Simulation summary

MoSSe (P3m1) | MACE-MPA-0 (machine-learned potential) (remark: doubtful: it includes the strain energy of another functional's geometry) | formation energy from the elements: -0.73 eV per atom
CsCl-type AgSc | DFT (PBEsol) | mean density of states in a window of roughly ±0.4 eV centred on EF: 1.027 states/eV per atom
antifluorite Rb2Se (Fm-3m), (111) surface, 13.8 Å film | HSE06@PBE | calculated minimum direct band gap: 2.765 eV
SnO2(110) surface (No. 122), 6.2 Å film | DFT (r2SCAN) (remark: doubtful: it includes the strain energy of another functional's geometry) | surface energy: 0.47 J m-2
TiS3, sheet | DFT (PBEsol) (remark: doubtful: the gap is so narrow that the bands may be inverted) | CBM effective mass: 0.54 m0
Ti2SiGe (C2/m), neutral Ge vacancy, 28-atom cell | DFT (LDA) | mean density of states in a window of roughly ±0.4 eV centred on EF: 0.742 states/eV per atom
SrPd2Ge2 (I4/mmm), neutral H interstitial, 25-atom cell, from the pure elements | PET-OMAD-S (machine-learned potential) | defect formation energy: 0.18 eV
VO2(R), (001) face, 7.0 Å film | SevenNet-l3i5 (machine-learned potential) | surface energy: 1.30 J m-2
MoVN2(10-10) surface (No. 194), 4.8 Å film | DFT (PBE) | mean NN distance: 2.017 Å | film thickness t from the outermost nuclear positions: 3.788 Å | smallest interatomic separation: 1.986 Å
LiAgCo2O4 (C2/m) | DFT (PBEsol) (remark: doubtful) | directionally averaged hole effective mass (harmonic mean): 3.986 m0
WS2 (No. 194), atomically thin sheet, 5 layers | PBE+D3(BJ) | mean NN distance: 2.408 Å | out-of-plane distance between the outermost atoms: 27.47 Å | average layer-to-layer distance: 6.079 Å
MnFeNi2Pt4 (I4/mmm) | DFT (PBEsol) | D_calc: 15.76 g/cm³ | mean NN distance: 2.641 Å | a: 5.392 Å | length of lattice vector c: 7.310 Å | average distance from Ni to its 12 nearest neighbors: 2.659 Å | average distance from Pt to its 12 nearest neighbors: 2.659 Å